Simulation summary

Formula, Symmetry, System, Functional, Remark, Result
Cu2GaAlO4, Pnnm, -, SevenNet-0 (machine-learned potential), -, K0 163 GPa
ordered PtCoGa₁.₅Al₁.₅, Pm, -, PET-OMat-S (machine-learned potential), -, formation enthalpy -0.57 eV atom⁻¹
(112̄0) ordered ZnS₀.₂₅Se₀.₇₅ surface, R3m, d_slab = 9.8 Å, Stillinger-Weber (force field), -, surface energy σ 0.99 J/m²
Cd₂MgO₆Zn₃, C2, "Sb on the Cd site, 25% Sb doping", PBE, doubtful, unit-cell parameter a 10.77 Å